GW (G0W0@r2SCAN) predicts that the (001) surface of Rb2Te5 (C2/m) (15.3 Å film) has a calculated E<sub>gap</sub> of 1.34 eV. r²SCAN predicts that Ga<sub>2</sub>SeS<sub>4</sub> (I4/m) (remark: doubtful) has a harmonic mean of the directional hole effective masses of 2.750 mₑ. MVS gives the (100) surface of RhPt<sub>8</sub>Pd<sub>2</sub> (C2/m) (20.3 Å film) a calculated E<sub>gap</sub> of 0.00 eV. GGA-PBEsol predicts that the (100) surface of Cd<sub>5</sub>OS<sub>4</sub> (I-4m2) (4.1 Å film) (remark: doubtful: the cells may differ in a second way, such as a distortion that only some of them made, so their differences needn't come from the stated change) has a surface energy of 0.39 J/m². HSE06 gives the (100) surface of ScZrTaO<sub>6</sub> (P4<sub>2</sub>nm) (9.6 Å film) a surface energy of 1.16 J/m². r2SCAN+rVV10 predicts that the (010) surface of GaAlS<sub>2</sub>Se (Cm) (11.2 Å film) has a surface energy of 0.55 J/m². r²SCAN predicts that ScIn4N5 (I4/m) has an electron band mass of 0.15 mₑ. HSE06 gives the (11-20) surface of HfZrO (P3m1) (6.5 Å film) a calculated E<sub>gap</sub> of 0.00 eV.